First-principles data

According to DD-r²SCAN, the fluorine–carbon complex (FO–CO) in HfO₂ (Pca2₁, no. 29) (charge-state-specific ground-state geometry) (remark: unreliable, as a carrier is only weakly bound; not checked against measurements) has a strain derivative of the defect formation energy, dE_f/dε, for biaxial tension in the (001) plane, q = -3, EF at the VBM of -128 meV/% and a slope of defect formation energy vs. tensile strain, uniaxial stress along [100], charge -3, Fermi level at the valence band edge of 26 meV/%.